With PET-MAD, on a structure that it relaxed and DFT didn't, we obtain for the (01$\bar{1}$5) facet of Be$_2$Ti$_2$C$_3$ [R$\bar{3}$m] a Cl adsorption energy from a machine-learned potential (structure relaxed with the same potential) of -0.63 eV, an OH adsorption energy from relaxation with a machine-learned potential of 0.01 eV and a ΔE_Cl* − ΔE_OH* (ML potential, structure optimized with the same potential) of -0.64 eV. Calculations on the (210) facet of Hg$_2$Mg [Pnma] with PET-MAD, on a structure that it relaxed and DFT didn't yield a Cl adsorption energy from a machine-learned potential (structure relaxed with the same potential) of -1.76 eV.